DFT results

silicon carbide in P6_3mc, #186, interstitial hydrogen at the (0001) quadruple Shockley stacking fault, (4,4) in Zhdanov notation,, 4H crystal, Zhdanov numbers ordered toward the Si face, Q = +1, vs. the same defect at its minimum-energy bulk position on the energetically favored side of the polar fault by r2SCAN (VASP) (remark: not checked against measurements; a relaxation didn't converge; uncertain by about 0.01 eV from the potential step across the fault) -> site energy (5.4 Å from the fault's middle towards the cation face, beside 1 C) 0.208 eV, site energy (12.9 Å from the fault's middle towards the cation face, beside 1 C) 0.252 eV, site energy (13.0 Å from the fault's middle towards the anion face, beside 1 C) 0.029 eV, site energy (14.3 Å from the fault's middle towards the anion face, beside 1 C) 0.005 eV, site energy (14.6 Å from the fault's middle towards the anion face, beside 1 C) 0.027 eV
germanium in Fd-3m, #227, Ag_i at the (111) ESF, charge state +1, relative to its most stable bulk site by r2SCAN (VASP) (remark: not checked against measurements) -> site energy (0.4 Å from the fault's middle, beside 4 Ge) -0.046 eV, site energy (3.3 Å from the fault's middle, beside 6 Ge) -0.240 eV